DFT results

Compound; Case; Theory; Remark; Average bond length of 2-fold coordinated Cl at the surface with the lower vacuum level [Å]; Average QTAIM atomic charge of Cl coordinated to 2 cations at the surface with the lower vacuum level [e]; Average bond length of 2-fold coordinated O at the surface with the lower vacuum level [Å]; Average QTAIM atomic charge of O coordinated to 2 cations at the surface with the lower vacuum level [e]; Average bond length of 3-fold coordinated O at the surface with the lower vacuum level [Å]; Average QTAIM atomic charge of O coordinated to 3 cations at the surface with the lower vacuum level [e]
M-phase (P21/c) Hf0.5Zr0.5O2 (010) film with 6 layers of metal ions and vacuum on both sides; layered Hf/Zr ordering, 1 adsorbed HCl per face, 27 Å² surface cell; r²SCAN+rVV10; "not checked against measurements; sensitive to the arrangement of H"; 2.59; -0.66; 2.01; -1.24; 2.13; -1.31